crystal  space group  system  theory  result
CdZn5O6  Cm  +1.2% biaxial strain in the (100) plane  revPBE  mean atomic volume 13.4 A^3/atom
Li$_2$HfCoP$_2$  P$\bar{4}$m2  -  SCAN  magnetic moment per atom 0.17 Bohr magnetons per atom
TaNbO$_5$  C2/m  uniaxial strain ε = -2.4% along [010]  PBEsol  conduction-band effective mass 0.90 m0
Ag$_3$SbO$_4$  P$\bar{4}$3n  -  SevenNet-l3i5 (machine-learned potential)  mean atomic volume 16.0 A^3/atom